crystal, space group, theory, remark, result
LiLa2AuO2Se2, P-4m2, DFT (LDA), -, elastic constant C13 58.61 GPa; elastic constant C33 95.36 GPa; elastic constant C44 29.94 GPa; Poisson's ratio (Hill average) 0.307; longitudinal speed of sound in a polycrystal 4.117 km/s; transverse speed of sound in a polycrystal 2.173 km/s
Zn3AsCl2I, Pm, PBEsol+D3(BJ), -, electron effective mass 0.19 m_e
tetragonal ordered BeS0.5Te0.5, I-42d, GAM, -, hole mass (harmonic mean over directions) 0.588 m_e; shear modulus (Hill average) 49.41 GPa; Young's modulus (Hill average) 118.7 GPa; elastic constant C11 114.7 GPa; elastic constant C12 40.24 GPa
trigonal In2Al4N3Sb3, P3m1, MACE-MPA-0 (machine-learned potential), doubtful: it relaxed to a cell whose proportions differ from the given one's by over 8%, bulk modulus 58 GPa